Computed values

Calculations on the gas-phase dissociative ionization e⁻ + S(OH)(OEt) → S(OEt)⁺ + OH + 2 e⁻ with B2GP-PLYP-D3(BJ)//ωB97X-D3(BJ) (remark: not checked against measurements) yield a thermochemical onset at 0 K of 11.58 eV.
With LAK, we obtain for LaIrSi3 (space group No. 107) (r2SCAN structure) a G/A (ballistic) across (001) of 0.386 ×10¹⁵ S/m², a G/A (ballistic) across (100) of 0.373 ×10¹⁵ S/m², a G/A (ballistic) across (110) of 0.383 ×10¹⁵ S/m², a G/A (ballistic) across (101) of 0.390 ×10¹⁵ S/m² and a G/A (ballistic) across (111) of 0.382 ×10¹⁵ S/m².
With r2SCAN+rVV10, we obtain for dicarbonyl(cyclopentadienyl)cobalt adsorbed on a full inhibitor layer of butanethiol (bound by BuSH → C4H9S* + ½ H2; 5.7 per nm²) on bare (0001) face of ruthenium (1.57 nm² cell) (remark: not checked against measurements) a molecular adsorption energy (negative if bound) of -0.40 eV.
Calculations on the aqueous cleavage of the Si-O bond of Si(OH)3-OSiH3 (a cluster model of SiO2) by acid hydrolysis with H3O⁺ (1 further explicit water, etchant at 1 mol/L, associative path) with DLPNO-CCSD(T)/CBS//B3LYP-D4 plus ωB97M-V/SMD solvation (remark: this method missed its lab check; with so few waters the separated reactants lie too high, so the etchant seems too reactive) yield a ΔG‡(25 °C, largest rise from reactants or any earlier minimum) of 79.4 kJ/mol and a log10 of the per-bond transition state theory rate in s⁻¹ at 25 °C in 1 M etchant of -1.1.
With DLPNO-CCSD(T)/CBS//B3LYP-D4 plus ωB97M-V/SMD solvation, we obtain for Si-H bond oxidation by H2O2 in aqueous solution (Si cluster model SiH(SiH3)2-H) (3 further explicit waters, etchant at 1 mol/L, multistep oxidation) (remark: this method missed its lab check; the change with temperature is unreliable) a log10 of the per-bond transition state theory rate in s⁻¹ at 80 °C in 1 M etchant of -10.5.
With r2SCAN+rVV10, we obtain for Hf_Mo + H adatom pair in a suspended 2H-MoS2 monolayer a ground-state charge for electron chemical potential at midgap of -1 e.
With r2SCAN+rVV10, we obtain for initially bare NiAl(110), after adsorbing 8.7 I per nm² (0.92 nm² cell) (remark: a rebuilt layer, which a real surface needn't reach; from a provisional projection) a mean I-Ni ICOHP (added I bonded to 1 Al and 1 Ni) of -1.58 eV, a mean I-Ni bond order ICOBI (added I bonded to 1 Al and 1 Ni) of 0.29, a mean I-Al ICOHP (added I bonded to 1 Al and 1 Ni) of -3.81 eV and a mean I-Al bond order ICOBI (added I bonded to 1 Al and 1 Ni) of 0.63.
Calculations on the reaction CHNH2* → CHNH* + H* on β-Mo2N(001) with non-spin-polarized r2SCAN+rVV10//rev-vdW-DF2 (remark: the same calculation in rev-vdW-DF2 missed its lab check; these minima needn't be the lowest) yield a forward barrier height from the neighbouring reactant-side minimum to the transition state of 0.806 eV and a reverse barrier height measured from the first local minimum past the saddle point of 1.337 eV.
With vdW-DF2, we obtain for aniline adsorbed on clean Ti(0001) (coverage 0.84 per nm², intact) (remark: the same calculation in r2SCAN+rVV10 missed its lab check) an E_slab+ads − E_slab − E_ads,free of -1.91 eV.
With r2SCAN, we obtain for an H atom (of a hydroxyl; nearest O at 0.975 and 2.14 Å; its O has Zn at 2.09 Å (which has 4 O), Zn at 2.11 Å (4 O), In at 2.26 Å (6 O)) at interstitial H (charge +1; as a hydroxyl; nearest metals Zn at 2.4 Å, In at 2.5 Å, Zn at 2.6 Å, Ga at 3.3 Å and Ga at 3.7 Å) in low-density a-InGaZnO4 model with ρ = 4.75 g·cm⁻³ (remark: such values missed their lab check, which had only other elements; a learned potential made the glass) a ²H quadrupole coupling constant C_Q of 0.271 MHz and a quadrupolar asymmetry of 0.02.
Calculations on Mo(CO)6 adsorbed on a full inhibitor layer of pivalic acid (bound by tBuCOOH + NH2* → C5H9O2* + NH3; 3.4 per nm²) on NH2/NH-terminated amorphous Si3N4 (4.3 NH2/nm², 4.3 NH/nm²) (1.16 nm² cell, gas at 10 Pa) with transition-state theory on HSE06-D3(BJ)//r2SCAN+rVV10 (remark: not checked against measurements; one patch of a glass that a learned potential made; the slab has a lower form; with estimated vibrations) yield a log10(θ) at adsorption-desorption equilibrium for the intact molecule, 250 °C, reactions ignored of -9.6.
With r2SCAN+rVV10, we obtain for a rearranged form of bare β-Ga2O3(010), after adsorbing 0.7 HF per nm² (1.37 nm² cell) (remark: a rebuilt layer, which a real surface needn't reach; from a provisional projection) a mean ICOHP per F–Ga bond, added F with 2 Ga neighbours of -4.34 eV and a ⟨ICOBI⟩(F–Ga), added F, CN_Ga = 2 of 0.37.
With a mean-field microkinetic model on rev-vdW-DF2 (worse than guessing on published processes), we obtain for a TiI4/purge/Si2Cl6/purge/H2/purge thermal ALD cycle for TiSi2 on C54-TiSi2(111) (Si-terminated) (doses: 10 Pa for 2 s then 100 Pa for 10 s then 100 Pa for 10 s, with 5 s purges) (remark: this model missed its lab check; saturation is unsure, as dense layers rebuild the surface; no growth of TiSi2; that may be false, as this functional puts deposition too far uphill) a net GPC (Si, 100 °C) of 0.00 atoms/nm², a net GPC (Ti, 100 °C) of 0.00 atoms/nm², a net GPC (Si, 200 °C) of 0.011 atoms/nm², a net GPC (Ti, 200 °C) of 0.0052 atoms/nm², a net GPC (Si, 400 °C) of 0.14 atoms/nm² and a net GPC (Ti, 400 °C) of 0.073 atoms/nm².
Calculations on TiHF⁺ formation from gas-phase TiHF2 (e⁻ + TiHF2 → TiHF⁺ + F + 2e⁻) with B2GP-PLYP-D3(BJ)//ωB97X-D3(BJ) (remark: not checked against measurements) yield a thermochemical onset at 0 K of 14.02 eV.
Calculations on a wurtzite Al0.67Sc0.33N(0001) thin-film capacitor with its top and bottom W(110) electrodes shorted together (6 cation planes thick, ordered alloy with zigzag chains of the rarer cation, bcc W strained to fit the film, abrupt single-domain model) with r2SCAN+rVV10 (remark: not checked against measurements; the film is so thin that its interfaces distort its middle) yield an out-of-plane polarization change ΔPz from the layered hexagonal phase to the film-center structure at zero field of 110.2 μC cm⁻², an electric displacement at the centre of the film of 112.6 μC cm⁻² and an out-of-plane strain at the film center relative to bulk with the same in-plane lattice parameters of 0.5 %.
With r2SCAN+rVV10, we obtain for a free-standing (101) film of 6 cation layers cut from tetragonal (P42/nmc) HfO2 (indexed on a 3.6 × 3.6 × 5.2 Å cell, bare, doped with 1 Be for Hf and 1 O vacancy per 45 Å² cell, dopants in the outermost cation layer) (remark: this method missed its lab check; the doped film is only metastable; the doped film is only metastable with the dopants in the middle) a segregation energy from the film's middle (negative if favorable) of -2.099 eV per Be.